DFT results

| compound | system | theory | remark | +2/+1 CTL referenced to the VBM of amorphous Al2O3 [eV] |
|---|---|---|---|---|
| missing O atom with 2 H atoms added, near the boundary of amorphous Al2O3 on amorphous SiO2 | distance from interface 1 into the amorphous Al2O3: 5.2 Å | HISS | one site in one model; one charge is only metastable; the passivant doesn't stay bonded at the defect; includes a wider rearrangement of the stack; the same calculation in HSE06 missed its lab check | 7.51 |